First-principles data

crystal; symmetry; theory; remark; result
tetragonal CoTi10Sb5; I422; r²SCAN; -; "shortest Co–Sb bond length 2.61 Å; NN Ti–Ti separation 2.61 Å; shortest Ti–Co bond length 2.71 Å; shortest Ti–Sb bond length 2.75 Å"
monoclinic Pb2CrO7Te; P2_1/c; r²SCAN+SOC; -; "spin splitting ΔE_VB 0.00 meV; k-linear spin-splitting coefficient of the valence band 0.00 eV Å; spin-splitting energy ΔE (CB) 0.00 meV; CB spin-splitting coefficient α 0.00 eV Å"
Sc5TaC4; C2/m; r²SCAN; -; "CIE L* 71; a* value 3; CIELAB yellow-blue coordinate b* 12; chroma C* 12"
orthorhombic TaHgCs2Br6; Pmmn; r²SCAN+rVV10; -; "Ta NQCC (absolute value) 1969 MHz; highest-frequency Ta NQR line 421 MHz"
orthorhombic In3Zn2La2; Cmcm; r²SCAN; -; "partial DOS of La 5d states at E_F per eV and La atom 0.56; partial DOS of La 4f states at E_F per eV and La atom 0.053; partial DOS of Zn 3d states at E_F per eV and Zn atom 0.005; partial DOS of In 5s states at E_F per eV and In atom 0.012; partial DOS of In 5p states at E_F per eV and In atom 0.21"
Y2Pt3CuSi4; P-4m2; r²SCAN; -; bulk modulus 157 GPa
orthorhombic Cu3AsSe2S2; Fmm2; r²SCAN; -; "ε_2 at 3 eV excluding the intraband (Drude) term 9.1; ε_2 at 5 eV excluding the intraband (Drude) term 5.5"
monoclinic Zn4Au2Ag3; C2/m; r²SCAN; -; "mean net atomic charge of Ag from Bader analysis -0.09 e; mean net atomic charge of Au from Bader analysis -0.76 e; mean net atomic charge of Zn from Bader analysis 0.45 e"
triclinic CrNpO6H2; P-1; r²SCAN; -; "shortest O–H bond length 0.97 Å; shortest Np–O bond length 1.91 Å; shortest Cr–O bond length 1.94 Å"
tetragonal IrHf2Si2; P4/mbm; r²SCAN; metallic, and in good metals electrons carry most of the heat; "Pugh's ratio B/G 1.64; longitudinal wave speed c_L 5.37 km/s; speed of sound (transverse waves) 3.12 km/s; average sound velocity 3.46 km/s; Debye temperature T_D 407 K; lower limit of lattice thermal conductivity 1.0 W/m-K"
rhombohedral Ga8Ag6Mg; R-3; r²SCAN; -; "mean Mg Bader volume 7.8 Å³; mean Ag Bader volume 20.3 Å³; mean Ga Bader volume 17.6 Å³"
monoclinic AgSe; C2/c; r²SCAN; -; ρλ figure of merit along the worst transport axis 52.1 ×10⁻¹⁶ Ω m²
tetragonal Au5Hf3; P4/mmm; r²SCAN; -; "reflectance at a wavelength of 450 nm 47 %; reflectance at a wavelength of 550 nm 45 %; reflectance at a wavelength of 633 nm 48 %; reflectance at a wavelength of 650 nm 49 %"
orthorhombic Sn2PaLiS5; Cmc2_1; r²SCAN+rVV10; -; atomic volume 24.4 Å^3/atom
monoclinic VCoCa2O6; P2_1/m; r²SCAN+U; -; "mean net atomic charge of Ca from Bader analysis 1.61 e; mean net atomic charge of Co from Bader analysis 1.74 e; mean net atomic charge of V from Bader analysis 2.38 e; mean net atomic charge of O from Bader analysis -1.22 e"
fangite (Tl3AsS4); -; r²SCAN+rVV10; -; energy spacing of the two uppermost valence bands 0.00 eV